Simulation summary

low-cristobalite SiO2 (101) facet terminated by single silanols at 4.9/nm², surface O atom (bonded to Si, and to Sb of the adsorbate; 0.4 Å below the adsorbate-free surface's top heavy atom) beside the adsorbed product of the step O-Sb(OEt)2* + Sb(SiMe3)3 → O-Sb(OEt)(Sb(SiMe3)2)* + SiMe3(OEt) (earlier: Sb(OEt)3 binds at O-H and loses OEt as EtOH), coverage 0.61 per nm² by PBEsol ΔSCF on r²SCAN+rVV10 geometries (remark: its lab check passed, but had no case like this; the product may have lower forms; less sure, as electrons probably drifted into a level that the hole pulls down) => O 1s core ionization energy (relative to the vacuum level of the surface with no adsorbate, calibrated using one experimental peak) 536.75 eV, O 1s binding energy shift relative to the substrate peak -1.19 eV
hydroxylated anatase TiO2(001), with 4.7 terminal OH per nm², surface O atom (bonded to H and 2 Ti; 1.3 Å below the adsorbate-free surface's top heavy atom) beside intact adsorbed Si(nPr)(OMe)3, coverage 0.78 per nm² by r²SCAN ΔSCF on r²SCAN+rVV10 geometries (remark: its lab check passed, but had no case like this; the real surface's full reconstruction is left out) => O 1s core ionization energy (relative to the vacuum level of the surface with no adsorbate, calibrated using one experimental peak) 537.06 eV, O 1s binding energy shift relative to the substrate peak 1.41 eV, O 1s CLS in the initial-state approximation, relative to the substrate peak 0.25 eV, screening component of the substrate-referenced oxygen 1s binding-energy shift 1.16 eV
Mo(110)-(2×1) with 0.5 ML of O in threefold hollow sites, O atom (in C12H27HfO3; bonded to C and Hf; one of 3 alike) of reacted Hf(OtBu)4 (split into C12H27HfO3 (on O) and C4H9O (on Mo)), coverage 0.55 per nm² by RPBE ΔSCF on r²SCAN+rVV10 geometries (remark: its lab check passed, but had no case like this; other products may be lower) => O 1s BE (vs. EF, one-point calibration to experiment) 530.85 eV
clean monoclinic HfO2(-111) surface, O atom (in C3H5O2; bonded to C, and to Hf of the surface; one of 2 alike) of reacted EtCOOH (split into C3H5O2 (on Hf) and H (on O)), coverage 0.76 per nm² by HSE06 ΔSCF on r²SCAN+rVV10 geometries (remark: its lab check passed, but had no case like this; other products may be lower) => O 1s core ionization energy (relative to the vacuum level of the surface with no adsorbate, calibrated using one experimental peak) 537.15 eV, O 1s binding energy shift relative to the substrate peak 1.66 eV
uncovered (111) face of aluminum, O atom (bonded to 3 Al of the surface) of reacted H2O2 (split into H2O (on Al) and O (on Al)), coverage 0.91 per nm² by r²SCAN ΔSCF on r²SCAN+rVV10 geometries (remark: its lab check passed, but had no case like this; other products may be lower) => O 1s BE (vs. EF, one-point calibration to experiment) 531.04 eV
(010) β-Ga2O3 hydroxylated to 5.8 bridging and 5.8 terminal OH/nm², O atom (in CHO2; bonded to C, and to Ga of the surface; accepting an H bond from O) of reacted HCOOH (split into CHO2 (on Ga) and H (on O)), coverage 0.73 per nm² by r²SCAN ΔSCF on r²SCAN+rVV10 geometries (remark: its lab check passed, but had no case like this; other products may be lower) => O 1s core ionization energy (relative to the vacuum level of the surface with no adsorbate, calibrated using one experimental peak) 537.20 eV, O 1s binding energy shift relative to the substrate peak 1.46 eV, O 1s CLS in the initial-state approximation, relative to the substrate peak 0.60 eV, screening component of the substrate-referenced oxygen 1s binding-energy shift 0.86 eV
monoclinic HfO2(010) sandwiched between Mo(110) electrodes with 5.6 additional O atoms/nm², added O atom (bonded to 1 Hf at 1.98 Å and 2 Mo at 2.00 to 2.06 Å; 1.5 Å outside the electrode's outer plane) at interstitial O (1.5 Å outside the electrode's outer plane) in a stack by r²SCAN ΔSCF (remark: atoms' shifts narrowly missed their lab check; one small model of the interface; the oxide's binding energies are probably too high) => Fermi-level-referenced O 1s binding energy (calibrated with one measured line) 530.17 eV
clean α-Al2O3(0001), O atom (bonded to C, and to Al of the surface) of intact adsorbed HCHO, coverage 0.73 per nm² by HSE06 ΔSCF on r²SCAN+rVV10 geometries => O 1s core ionization energy (relative to the vacuum level of the surface with no adsorbate, calibrated using one experimental peak) 536.12 eV, O 1s binding energy shift relative to the substrate peak 0.88 eV
clean c-TaN(100) with a distorted structure, O atom (bonded to C; one of 2 alike) of intact adsorbed dicobalt hexacarbonyl tert-butylacetylene, coverage 0.65 per nm² by PBEsol ΔSCF on r²SCAN+rVV10 geometries (remark: its lab check passed, but had no case like this; the thin slab distorts; the surface is metastable, as it has a lower form; a lower magnetic state wasn't used; partly dissociated, with a bond stretched by over 18%; the slab is probably too thin, so it may be 0.4 eV off; a charge-transfer final state, so the main line may lie higher) => O 1s BE (vs. EF, one-point calibration to experiment) 532.66 eV
hydroxylated hexagonal La2O3(0001), with 10.0 OH per nm², surface O atom (bonded to H and 2 La; accepting an H bond from O; 0.2 Å above the adsorbate-free surface's top heavy atom) beside intact adsorbed HCOOH, coverage 0.83 per nm² by r²SCAN ΔSCF on r²SCAN+rVV10 geometries (remark: its lab check passed, but had no case like this; one of several forms of this termination; the surface is metastable, as it has a lower form; at best metastable, as a reacted form is lower; a bond of the surface opens; a little less sure, as it converged slowly) => O 1s core ionization energy (relative to the vacuum level of the surface with no adsorbate, calibrated using one experimental peak) 534.57 eV
β-Si3N4(0001) surface with 6.0 NH2 and 6.0 NH groups per nm², O atom (in a molecule with no bond to the surface; bonded to C and Hf; O-C 1.42 Å, O-Hf 1.91 Å) of intact adsorbed Hf(OtBu)4, coverage 0.67 per nm² by r²SCAN ΔSCF on r²SCAN+rVV10 geometries (remark: its lab check passed, but had no case like this) => O 1s core ionization energy (relative to the vacuum level of the surface with no adsorbate, calibrated using one experimental peak) 536.13 eV
clean monoclinic ZrO2(-111) surface, surface O atom (bonded to 2 Zr, and to Si of the adsorbate; 0.1 Å above the adsorbate-free surface's top heavy atom) beside reacted SiMeCl3 (split into CH3Cl2Si (on O and Zr) and Cl (on Zr)), coverage 0.75 per nm² by HSE06 ΔSCF on r²SCAN+rVV10 geometries (remark: its lab check passed, but had no case like this; other products may be lower) => O 1s core ionization energy (relative to the vacuum level of the surface with no adsorbate, calibrated using one experimental peak) 536.59 eV, O 1s binding energy shift relative to the substrate peak 1.41 eV
amorphous Al2O3 between TiN(001) electrodes with 5.2 more O per nm², O atom (bonded to 3 Al at 1.73 to 1.90 Å; 2.8 Å from the defect's centre; 3.5 Å into the amorphous Al2O3 from the electrode's outer plane) at interstitial O (1.7 Å into the amorphous Al2O3 from the electrode's outer plane) in a stack by PBEsol ΔSCF on r²SCAN geometries (remark: atoms' shifts narrowly missed their lab check; one small model of the interface; the stack has a lower, rebuilt form; includes a wider rearrangement of the stack; atoms move off their sites; the oxide's binding energies are probably too high) => Fermi-level-referenced O 1s binding energy (calibrated with one measured line) 530.60 eV
pristine GaAs(110), O atom (bonded to C and Al, and to Ga of the surface) of intact adsorbed AlMe2(OiPr), coverage 0.74 per nm² by r²SCAN ΔSCF on r²SCAN+rVV10 geometries (remark: its lab check passed, but had no case like this) => O 1s core ionization energy (relative to the vacuum level of the surface with no adsorbate, calibrated using one experimental peak) 536.60 eV
uncovered (110) face of tungsten, O atom (in C4H10O2P; bonded to H and P, and to W of the surface) of reacted BuPO3H2 (split into C4H10O2P (on W) and OH (on W)), coverage 0.67 per nm² by r²SCAN ΔSCF on r²SCAN+rVV10 geometries (remark: its lab check passed, but had no case like this; other products may be lower) => O 1s BE (vs. EF, one-point calibration to experiment) 533.05 eV
hydroxylated wurtzite ZnO(0001) with a bridging OH density of 5.6 × 10¹⁴ cm⁻², surface O atom (bonded to H and 2 Zn; accepting an H bond from O; 0.2 Å above the adsorbate-free surface's top heavy atom) beside intact adsorbed H2O, coverage 0.92 per nm² by r²SCAN ΔSCF on r²SCAN+rVV10 geometries (remark: the slab has an unscreened polarization field; the slab's own field lowers the top's lines by roughly 0.2 eV against the substrate's; a bond of the surface opens) => O 1s core ionization energy (relative to the vacuum level of the surface with no adsorbate, calibrated using one experimental peak) 534.45 eV, O 1s binding energy shift relative to the substrate peak 1.17 eV, O 1s CLS in the initial-state approximation, relative to the substrate peak 0.09 eV